Sr8As5I in I-4, tetragonal | r2SCAN+rVV10 | computed energy band gap: 1.92 eV
PtSnTe in Pca2_1, orthorhombic | hybrid DFT (HSE06) | computed energy band gap: 0.16 eV
Al4TiO8 in C2/m, monoclinic | hybrid DFT (HSE06) | computed energy band gap: 4.17 eV
Sc2Ir2Al in Immm, orthorhombic | DFT (r2SCAN) | computed energy band gap: 0.00 eV